Computed values

compound	space group	case	theory	remark	distance between the Cu-Cu neighbours that the load stretches most (at 17.5% shear strain) [Å]	distance between the Cu-Cu neighbours that the load stretches most (at 21% shear strain) [Å]	distance between the Cu-Cu neighbours that the load stretches most (at 24.5% shear strain) [Å]	distance between the Cu-Cu neighbours that the load stretches most (at 28% shear strain) [Å]
cubic copper (Cu)	#225	fully relaxed (001)[110] shear deformation	r2SCAN	past the first instability in r2SCAN	2.745	2.795	2.846	2.897